Cd4SnTe5 [I4/mmm] by AM05 → mean density of states in a window of roughly ±0.2 eV centred on E_F 0.311 states/eV per atom
NbTa2SiC4 [P3m1] by rSCAN → mean density of states in a window of roughly ±0.2 eV centred on E_F 0.453 states/eV per atom
CaRhFeGe2 [I-4m2] by DFT-PBEsol → mean density of states in a window of roughly ±0.2 eV centred on E_F 0.634 states/eV per atom, near-E_F spin polarization -40.68 %, max. atomic spin moment m_s 0.629 μB
Al5CoHf [P4/mmm] by hybrid DFT (HSE06) → mean density of states in a window of roughly ±0.2 eV centred on E_F 0.228 states/eV per atom
Ni2TaAl [P4/mmm] by hybrid DFT (HSE06) → mean density of states in a window of roughly ±0.2 eV centred on E_F 0.482 states/eV per atom, average Fermi velocity 5.936 10⁵ m/s, Hill shear modulus 76.14 GPa, Young's modulus (Voigt–Reuss–Hill average) 202.4 GPa, C11 246.3 GPa, C12 187.9 GPa
NiCu2Al4 [Cmmm], on the lattice of IrCu2Al4 by MS2 → mean density of states in a window of roughly ±0.2 eV centred on E_F 0.201 states/eV per atom
Mo3NbC4 [Fmm2] by hybrid DFT (HSE06) → mean density of states in a window of roughly ±0.2 eV centred on E_F 0.277 states/eV per atom
PtRh2Sc3 [P4/mmm], (001)-plane biaxial strain: -3% by HISS (remark: doubtful: the k-mesh, or the interpolation on it, may be too coarse) → mean density of states in a window of roughly ±0.2 eV centred on E_F 0.381 states/eV per atom, E_strained − E_unstrained 30.40 meV atom⁻¹, mean in-plane normal stress in the tension-positive convention -0.937 GPa
V4WC5 [P3m1] by PBEsol+SOC → mean density of states in a window of roughly ±0.2 eV centred on E_F 0.613 states/eV per atom
ZnMgCa2N [P4/mmm] by DFT (r2SCAN) → mean density of states in a window of roughly ±0.2 eV centred on E_F 0.537 states/eV per atom, Hill shear modulus 39.24 GPa, Young's modulus (Voigt–Reuss–Hill average) 95.83 GPa, C11 104.5 GPa, C12 25.47 GPa, C13 35.03 GPa
Hf6PtAl2 [P-62m], +0.8% uniaxial strain along [1-100] by WC → mean density of states in a window of roughly ±0.2 eV centred on E_F 0.875 states/eV per atom
PdIr4Nb5 [P4/mmm], +2% strain along [001], no Poisson relaxation by DFT (r2SCAN) → mean density of states in a window of roughly ±0.2 eV centred on E_F 0.808 states/eV per atom, E_strained − E_unstrained 7.897 meV atom⁻¹, uniaxial stress σ (positive in tension) 8.296 GPa